Simulation summary

Zn₂MgCu₃Ir₆ (Cmm2, #35) was studied in r²SCAN, where its density of states N(E) averaged over approximately EF ± 0.4 eV equals 0.687 states/eV per atom, its frequency of the highest optical mode at Γ in the computed cell equals 308.3 1/cm and its excess enthalpy over a mechanical mixture of P4mm Ir₂CuZn and P4mm Ir₂CuMg equals -7.480 meV per atom.

ZnNiRhCa₂ (Imm2, #44) (external pressure of 9 GPa) was studied in r²SCAN, where its lattice constant a equals 4.011 Å, its b lattice parameter equals 8.288 Å, its c lattice constant equals 5.292 Å, its ρ equals 5.798 g/cm³, its mean distance to the closest neighbouring atom equals 2.578 Å and its d_min(Ca–first shell) equals 2.806 Å.

SnAlAg₂ (P4/mmm, #123) was studied in r²SCAN, where its out-of-plane (c-axis) ρλ product equals 10.91 10⁻¹⁶ Ω m².

Within r²SCAN, Bi₂S₃ (R-3c, #167) ([0001] axis strained uniaxially by -0.8%) is found to have a lowest optical phonon frequency at Γ (imaginary shown as negative) of 39.11 1/cm.

CdAg₂GeTe₄ (I-4, #82) was studied in SevenNet-l3i5 (machine-learned potential), where its mean atomic volume equals 33.5 Å^3/atom.

PtSnTiS₆ (R3, #146) (external pressure of 2 GPa) was studied in HSE06+D3(BJ), where its mean atomic volume equals 18.7 Å^3/atom.

ordered AlP₀.₅Sb₀.₅ (R3m, #160) (external pressure of 1 GPa) was studied in PBEsol (remark: without LO-TO splitting), where its highest-frequency Γ mode without LO–TO splitting equals 421 1/cm.

In experiments on unstrained Ga2Ru (Fddd), the band gap is 0.42 eV (thermal gap). Ga₂Ru (Fddd, #70) ((100) biaxial strain, ε = -2%) was studied in HSE06, where its computed VBM–CBM gap equals 0.74 eV.